## cubic Al₃GaP₄ (P4̄3m, cubic), Si_P defect, an ordered alloy
r²SCAN results
Bader charge of the Si atom (defect charge +1): -1.33 e
Bader charge of the Si atom (defect charge 0): -1.51 e
Bader charge of the Si atom (defect charge -1): -1.86 e

## MgAl2O4 spinel (Fd-3m), Si on Mg's site
r²SCAN results
remark: this charge state isn't settled
Bader charge of the Si atom (defect charge +2): 3.30 e
Bader charge of the Si atom (defect charge 0): 1.80 e